Calculated properties

Q: What does r²SCAN+U+rVV10 give for SnCoBi₂O₆ (P1̄)?
A: The calculated band gap is 2.2 eV.

Q: What does r²SCAN give for PKU-5 (Al4B6O15)?
A: The shear modulus is 80 GPa and the Young's modulus is 195 GPa.